Calculated properties

| crystal | system | theory | remark | electron barrier Φ_e at the interface with negative bound polarization charge [eV] | electron barrier Φ_e at the interface with positive bound polarization charge [eV] | hole injection barrier at the electrode from which the polarization points away [eV] | p-type SBH (polarization into the interface) [eV] |
|---|---|---|---|---|---|---|---|
| short-circuited Mo(110)/Hf0.5Zr0.5O2(001)/Mo(110) capacitor with a polar Pca2_1 film | film: ordered alloy of 8 cation planes, electrodes: bcc Mo strained to the film, interfaces: abrupt, single domain, P reference: cubic fluorite, added O at top interface: 1/2 per outermost cation, P direction: away from top interface | PBEsol on r2SCAN+rVV10 geometries | the same calculation in HSE06 missed its lab check | 1.18 | 1.16 | 2.85 | 2.88 |
| short-circuited Rh(111)/Hf0.5Zr0.5O2(001)/Rh(111) capacitor with a polar Pca2_1 film | film thickness 8 cation planes, chemically ordered alloy, face-centered cubic rhodium strained in-plane to match the film, atomically sharp interfaces, single-domain state, P measured from cubic fluorite | RPBE on r2SCAN+rVV10 geometries | the same calculation in HSE06 missed its lab check; the electrode is strained by up to 5.4% | 2.11 | 2.35 | 2.06 | 1.82 |
| tetragonal P4mm BaTiO3(001) slab between two Ru-terminated RuAl(001) contacts held at the same potential | 16 cation planes thick, ending in TiO2 below and BaO above, CsCl-type RuAl strained to fit the film, abrupt single-domain model, polarized away from the top interface | RPBE on r2SCAN+rVV10 geometries | the same calculation in HSE06 missed its lab check; the electrode is strained by up to 5.9%; carriers spilled into the film in r2SCAN+rVV10, so barriers and fields reflect a pinned band edge, not the interface | -0.11 | -0.07 | 2.02 | 1.98 |
| a shorted capacitor of tetragonal (P4mm) PbTiO3 (001) between TiN(001) electrodes | 17 cation planes thick, ending in PbO, rock-salt TiN strained to fit the film, abrupt single-domain model | PBEsol on r2SCAN+rVV10 geometries | the same calculation in HSE06 missed its lab check; the electrode is strained by up to 8.1%; carriers spilled into the film in r2SCAN+rVV10, so barriers and fields reflect a pinned band edge, not the interface | -0.12 | -0.07 | 1.82 | 1.76 |
| short-circuited SrRuO3/PbTiO3/SrRuO3 (001) capacitor with a tetragonal P4mm film and RuO2-terminated electrodes | 17 cation planes thick, ending in PbO, cubic perovskite SrRuO3 strained to fit the film, abrupt single-domain model, with Ba in place of all the outermost cations at its top interface, polarized away from the top interface | spin-polarized r2SCAN+rVV10 on geometries relaxed without spin | the same calculation in HSE06 missed its lab check; sensitive to spin; a band edge is near the Fermi level in r2SCAN+rVV10, so carriers may spill into the film | 1.47 | 0.14 | 0.49 | 1.82 |
| short-circuited NbN(111)/ZnO(0001)/NbN(111) capacitor with a wurtzite film and N-terminated electrodes | single-domain film of 8 cation layers, sharp interfaces, rocksalt NbN electrodes strained to the film lattice | PBEsol on r2SCAN+rVV10 geometries | the same calculation in HSE06 missed its lab check; an electrode reconstructed; sensitive to the k-mesh; carriers spilled into the film in r2SCAN+rVV10, so barriers and fields reflect a pinned band edge, not the interface | -0.79 | -0.28 | 1.50 | 0.99 |
| shorted capacitor of (0001)-oriented wurtzite-type AlN with (001)-oriented, IrO2-terminated SrIrO3 electrodes | 8 cation planes thick, cubic perovskite SrIrO3 strained to fit the film, single domain | LDA on r2SCAN+rVV10 geometries | the same calculation in HSE06 missed its lab check; an electrode reconstructed; an interface reacted | 2.96 | 2.50 | 1.34 | 1.81 |
| short-circuited SrRuO3/BaTiO3/SrRuO3 (001) capacitor with a tetragonal P4mm film and RuO2-terminated electrodes | abrupt interfaces, cubic-phase perovskite SrRuO3 strained to match a single-domain, BaO-terminated film of 13 cation planes | PBEsol with a finer k-mesh on r2SCAN+rVV10 geometries | the same calculation in HSE06 missed its lab check; sensitive to spin; a band edge may be pinned at the Fermi level | 0.70 | 0.20 | 1.10 | 1.59 |
| tetragonal KNbO3(001) thin film (space group P4mm) with platinum (001) top and bottom electrodes shorted together | 17 cation planes thick, ending in NbO2, fcc Pt strained to fit the film, abrupt single-domain model | LDA on r2SCAN+rVV10 geometries | the same calculation in HSE06 missed its lab check; sensitive to the k-mesh; carriers spilled into the film in r2SCAN+rVV10, so barriers and fields reflect a pinned band edge, not the interface | -0.03 | -0.49 | 1.55 | 2.01 |
| short-circuited MoN(0001)/ZrO2(111)/MoN(0001) capacitor with a polar Pca2_1 film and N-terminated electrodes | t_FE = 6 cation layers, MoN (NiAs type) strained to the FE, abrupt interfaces, single domain, P referenced to Fm-3m fluorite | HSE06 band edges on the r2SCAN+rVV10 line-up | this method missed its lab check; an electrode reconstructed; the film became distorted at an interface | 3.36 | 3.05 | 2.19 | 2.50 |
| tetragonal P4mm PbTiO3(001) slab between two Rh-terminated RhAl(001) contacts held at the same potential | 16 cation planes thick, ending in TiO2 below and PbO above, CsCl-type RhAl strained to fit the film, abrupt single-domain model, polarized away from the top interface | RPBE on r2SCAN+rVV10 geometries | the same calculation in HSE06 missed its lab check; the electrode is strained by up to 7.8%; carriers spilled into the film in r2SCAN+rVV10, so barriers and fields reflect a pinned band edge, not the interface | 0.72 | -0.35 | 1.01 | 2.08 |
| a shorted capacitor of polar (Pca21) Hf0.5Zr0.5O2 (001) between Ti-ended TiN(111) electrodes | 6 cation planes thick, ordered alloy, rock-salt TiN strained to fit the film, abrupt single-domain model, polarization counted from cubic fluorite | PBEsol on r2SCAN+rVV10 geometries | the same calculation in HSE06 missed its lab check; the film is so thin that its interfaces distort its middle; the film became distorted at an interface | 0.66 | 0.36 | 3.29 | 3.59 |
| tetragonal BaTiO3(001) thin film (space group P4mm) with platinum (001) top and bottom electrodes shorted together | 9 cation planes thick, ending in BaO, fcc Pt strained to fit the film, abrupt single-domain model | r2SCAN+rVV10 | the same calculation in HSE06 missed its lab check; the film is so thin that its interfaces distort its middle | 0.61 | 0.87 | 1.63 | 1.37 |
| Pt(111)/w-Al0.67Sc0.33N(0001)/Pt(111) capacitor in short circuit | 10-cation-layer monodomain film, zigzag-chain ordering of the minority cation, abrupt interfaces, face-centered cubic platinum strained to match | PBEsol with a finer k-mesh on r2SCAN+rVV10 geometries | the same calculation in HSE06 missed its lab check | 1.55 | 1.85 | 1.29 | 0.99 |
| Ir(111)/w-AlN(0001)/Ir(111) capacitor in short circuit | 8 cation layers thick, fcc Ir strained to match the film, abrupt interfaces, single domain | LDA on r2SCAN+rVV10 geometries | the same calculation in HSE06 missed its lab check | 2.80 | 2.98 | 1.52 | 1.34 |
| Al(111)/w-Al0.67Sc0.33N(0001)/Al(111) capacitor in short circuit | 8 cation planes thick, ordered alloy with zigzag chains of the rarer cation, fcc Al strained to fit the film, abrupt single-domain model, with 1/3 N removed and 1/3 O added for each outermost cation at its top interface, polarized toward the top interface | TASK on r2SCAN+rVV10 geometries | the same calculation in HSE06 missed its lab check; an electrode reconstructed | 1.24 | 0.72 | 2.63 | 3.15 |
| short-circuited VN(111)/HfO2(001)/VN(111) capacitor with a polar Pca2_1 film and N-terminated electrodes | 8 cation layers thick, VN (NaCl structure) strained to the film's in-plane lattice, single-domain state, abrupt interfaces, polarization zero at cubic fluorite | PBEsol with a finer k-mesh on r2SCAN+rVV10 geometries | the same calculation in HSE06 missed its lab check; an electrode reconstructed | 2.24 | 3.69 | 2.25 | 0.80 |
| short-circuited TaC(111)/AlN(0001)/TaC(111) capacitor with a wurtzite film and C-terminated electrodes | single-domain film of 8 cation layers, sharp interfaces, rocksalt TaC electrodes strained to the film lattice | LDA on r2SCAN+rVV10 geometries | the same calculation in HSE06 missed its lab check | 1.36 | 2.92 | 3.00 | 1.45 |
| short-circuited Ru(0001)/Hf0.5Zr0.5O2(111)/Ru(0001) capacitor with a polar Pca2_1 film | 6 cation planes thick, ordered alloy, hcp Ru strained to fit the film, abrupt single-domain model, polarization counted from cubic fluorite, with Al in place of all the outermost cations and 1/2 O removed for each outermost cation at its top interface, polarized toward the top interface | TASK on r2SCAN+rVV10 geometries | the same calculation in HSE06 missed its lab check | 2.16 | 2.16 | 3.19 | 3.19 |
| tetragonal PbTiO3(001) thin film (space group P4mm) with palladium (001) top and bottom electrodes shorted together | 17 cation planes thick, ending in PbO, fcc Pd strained to fit the film, abrupt single-domain model | LDA on r2SCAN+rVV10 geometries | the same calculation in HSE06 missed its lab check | 1.19 | 0.48 | 0.43 | 1.13 |
| shorted metal/Al0.67Sc0.33N/metal structure ((0001)-oriented wurtzite film, Re(0001) electrodes) | thickness: 8 cation planes, alloy ordering: zigzag chains of the minority cation, electrodes: hcp Re strained to the film, model: abrupt, single-domain | PBEsol on r2SCAN+rVV10 geometries | the same calculation in HSE06 missed its lab check | 0.95 | 1.06 | 1.90 | 1.78 |
| a shorted capacitor of wurtzite ZnO (0001) between N-ended TaN(111) electrodes | 8 cation planes thick, rock-salt TaN strained to fit the film, abrupt single-domain model | HSE06 band edges on the r2SCAN+rVV10 line-up | this method missed its lab check; an electrode reconstructed; sensitive to the k-mesh; carriers spilled into the film in r2SCAN+rVV10, so barriers and fields reflect a pinned band edge, not the interface | -0.49 | 0.21 | 3.05 | 2.34 |
| tetragonal PbTiO3(001) thin film (space group P4mm) with platinum (001) top and bottom electrodes shorted together | 9 cation planes thick, ending in PbO, fcc Pt strained to fit the film, abrupt single-domain model | HSE06 band edges on the r2SCAN+rVV10 line-up | this method missed its lab check; the film is so thin that its interfaces distort its middle | 1.72 | 1.46 | 1.19 | 1.46 |
| short-circuited TiN(111)/AlN(0001)/TiN(111) capacitor with a wurtzite film and Ti-terminated electrodes | single-domain film of 12 cation layers, sharp interfaces, rocksalt TiN electrodes strained to the film lattice | spin-polarized r2SCAN+rVV10 on geometries relaxed without spin | the same calculation in HSE06 missed its lab check; sensitive to spin | 2.31 | 2.52 | 2.62 | 2.42 |